{"formula": "Fr2TlAsCl6", "sg": "Fm-3m", "xc": "r2SCAN+rVV10", "energy above the hull (EAH) [meV per atom]": 20, "mass density [g/cc]": 4.79, "ΔHf (incl. SOC) [eV per atom]": -1.537}
{"formula": "Zn5Pt", "sg": "P-62m", "xc": "r2SCAN", "nearest-neighbour spacing d(Zn–Zn) [Å]": 2.66, "dNN(Pt–Zn) [Å]": 2.67}
{"formula": "GaNi3V2", "sg": "Cmmm", "xc": "r2SCAN", "K0 [GPa]": 184}
{"formula": "PuCl2F2", "sg": "Cmmm", "xc": "r2SCAN+rVV10", "formation energy per atom [eV per atom]": -2.88}
{"formula": "UPb3Li2Se6", "sg": "C2/m", "xc": "r2SCAN+rVV10", "largest spin magnetic moment in an atom-centered sphere [μB]": 2.01}
{"formula": "PaCoLiO4", "sg": "Imma", "xc": "r2SCAN+U", "dNN(Li–O) [Å]": 1.93, "dNN(Pa–O) [Å]": 2.10, "dNN(Co–O) [Å]": 2.12}
{"formula": "La3AtO7", "sg": "Cmcm", "xc": "r2SCAN+SOC", "valence-band spin-splitting energy [meV]": 0.00, "valence-band spin-splitting coefficient α [eV Å]": 0.00, "CB spin splitting [meV]": 0.00, "spin-splitting strength α in the conduction band [eV Å]": 0.00}
{"formula": "NiCo5Ti4", "sg": "P4/mmm", "xc": "r2SCAN", "V/N [Å³/atom]": 12.8}